Simulation summary

Within DFT (PBEsol), the (110) surface of TaCoCuAl [P4mm] (9.9 Å film) is found to have a calculated band gap of 0.0 eV.
Experiment gives bulk LiLuF4 (scheelite, I41/a) a band gap of 10.4 eV (single crystal). The (101) surface of LiLuF4 [I41/a] (9.2 Å film) was studied in r2SCAN+SOC, where its calculated band gap equals 6.5 eV.
the (11-20) TiPo surface [P6_3/mmc, No. 194] (3.7 Å thick) was studied in r2SCAN+D3(BJ)+SOC, where its calculated band gap equals 0.0 eV.
the (110) GaAgPtMg surface [F-43m, No. 216] (8.9 Å thick) was studied in MS-PBEl, where its calculated band gap equals 0.0 eV.
Measurements on bulk ZnO (P63mc) find a band gap of 3.2 eV (300 K). The (100) surface of ZnO [Pbca] (8.2 Å film) was studied in hybrid DFT (HSE06), where its calculated band gap equals 2.9 eV.
The (11-20) surface of NaLuSe2 [R-3m] (10.0 Å film) was studied in TASK, where its calculated band gap equals 2.9 eV.
the (110) Mo3Ta2 surface [P4/mmm, No. 123] (4.5 Å thick) was studied in hybrid DFT (HSE06), where its calculated band gap equals 0.0 eV.
the (010) Hf2Se3 surface [P2_1/m, No. 11] (11.0 Å thick) was studied in hybrid DFT (HSE06), where its calculated band gap equals 0.3 eV.
Within DFT-LDA, In3MgSr8Ba4 [I4mm, No. 107] is found to have a calculated band gap of 0.0 eV.
Within hybrid DFT (HSE06), Zn3Be3Si5GeAs12 [P1, No. 1] is found to have a calculated band gap of 1.7 eV.
Within HISS, NaCaNi4In4 [P-1] is found to have a calculated band gap of 0.0 eV.
Within DFT (r2SCAN), the (101) Au3Ni4 surface [I4/mmm, No. 139] (8.2 Å thick) is found to have a calculated band gap of 0.0 eV.
Within hybrid DFT (HSE06), the (010) Al4GaPAs4 surface [Cm, No. 8] (8.0 Å thick) is found to have a calculated band gap of 1.9 eV.
Within DFT (r2SCAN), the (110) Co2TiSc surface [Fm-3m, No. 225] (4.3 Å thick) (remark: doubtful) is found to have a calculated band gap of 0.0 eV.
Experimentally, bulk FeSi2 (β, Cmce) has a band gap of 0.86 eV (77 K, indirect, optical measurements). The (101) surface of FeSi2 [P4/mmm] (11.9 Å film) was studied in SG4, where its calculated band gap equals 0.0 eV.
Within hybrid DFT (HSE06), the (100) CdPb2S3 surface [Imm2, No. 44] (10.6 Å thick) is found to have a calculated band gap of 0.8 eV.